DFT results

compound & system & theory & remark & vertical 0-to--1 level measured from the valence band maximum of 4H-SiC [eV] & reorganization energy in the final charge state, q = 0 → -1 [eV] & offset ΔQ of the potential energy minima in the configuration coordinate diagram, 0/-1 [amu^½ Å] \\
\hline
interstitial H near the SiO$_{2}$ interfaces with the +c and −c polar faces of 4H-SiC (interface model 3) & 2.0 Å from interface 2 on the amorphous SiO$_{2}$ side, C face (000$\bar{1}$) of 4H-SiC, q = +1: 1 C bonds, q = -1: 1 C bonds & HSE & one site in one model; a metastable level; includes a wider rearrangement of the stack; its rebonding leaves an atom further out short of a bond; the H stays a proton, with its electrons on the stack's own atoms; its depth differs with its charge; this method missed its lab check; includes rebonding & 2.71 & 2.29 & 13.4 \\